At the r²SCAN+SOC level, Zr3Pt2NiGe3 (P3m1) (+1% biaxial strain in the (11-20) plane) (remark: doubtful) shows an effective mass of electrons of 1.21 m_0.

At the WC level, C12H30I4N2 (C2/m) (remark: doubtful: it relaxed to a cell whose proportions differ from the given one's by over 8%) shows an effective mass of electrons of 2.32 m_0.

According to PBEsol, tetragonal perovskite strontium zirconate (pressure: 3 GPa) has an effective mass of electrons of 0.70 m_0.

At the PBEsol level, CdS (cadmium sulfide) (R3m, No. 160) (+3% uniaxial deformation along [1-100]) shows an effective mass of electrons of 0.12 m_0. In the lab, unstrained CdS (P63mc) shows an electron mass of 0.204 m_e.

According to r2SCAN, Cs3PSeS2 (Cc) has an effective mass of electrons of 0.69 m_0.

According to r2SCAN, C3H5N9 (P-1, No. 2) (under biaxial strain of +2% in the (001) plane) has an effective mass of electrons of 2.42 m_0.

At the r²SCAN-L level, SnPt2S3Se3 (Cm, No. 8) shows an effective mass of electrons of 0.31 m_0.

At the PBEsol level, Zn3InAlS6 (R3, No. 146) shows an effective mass of electrons of 0.22 m_0.

At the rVV10 level, C10H8Cl2CuI2N2 (P-1) (+1% uniaxial strain along [100]) (remark: doubtful) shows an effective mass of electrons of 3.81 m_0.

At the HSE06 level, Sc2S3 (scandium(III) sulfide) (Fddd, No. 70) (-0.8% uniaxial deformation along [001]) (remark: doubtful) shows an effective mass of electrons of 0.45 m_0.

At the MGGAC level, SnSi4O9 (C2) (at 6 GPa) (remark: doubtful) shows an effective mass of electrons of 1.32 m_0.

According to r2SCAN, In4AlPAs4 (Cm, No. 8) has an effective mass of electrons of 0.05 m_0.

At the TASK level, BiPTe3 (R3m, No. 160) shows an effective mass of electrons of 0.23 m_0.

At the r2SCAN level, Sr2SnTe3 (P-3m1, No. 164) shows an effective mass of electrons of 0.26 m_0.

At the r2SCAN level, brannerite-type zinc metavanadate (under biaxial strain of +1.5% in the (010) plane) shows an effective mass of electrons of 1.72 m_0.

According to r2SCAN, K3Mg2F7 (I4/mmm, No. 139) (under biaxial strain of -3% in the (001) plane) has an effective mass of electrons of 0.63 m_0.

According to mBJ, KAg3CdC6N6 (P312, No. 149) (+1.5% (0001) biaxial strain, out-of-plane dimension fixed) has an effective mass of electrons of 0.84 m_0.

At the HSE06 level, Li3PSe4 (Pmn21) (-2.4% biaxial strain in the (010) plane) (remark: doubtful) shows an effective mass of electrons of 0.62 m_0.

At the optB88-vdW level, Cs2ZnSnTeSe3 (Cm, No. 8) (remark: doubtful) shows an effective mass of electrons of 0.65 m_0.

At the r2SCAN level, MgCd2Zn3S6 (P3m1, No. 156) (under biaxial strain of +1% in the (11-20) plane) shows an effective mass of electrons of 0.20 m_0.

According to r2SCAN, Be2Zn5S7 (R3m) (+1% biaxial strain in the (0001) plane) has an effective mass of electrons of 0.26 m_0.

At the SG4 level, Li3GaN2 (lithium gallium nitride) (Ia-3, No. 206) (under biaxial strain of -3% in the (110) plane) shows an effective mass of electrons of 0.38 m_0.

According to AM05, palmierite-type K2PbMo2O8 (cell parameters taken from Tl2PbMo2O8) (remark: doubtful) has an effective mass of electrons of 1.50 m_0.

At the SOGGA level, PbAgTeF (P4/nmm) shows an effective mass of electrons of 0.25 m_0.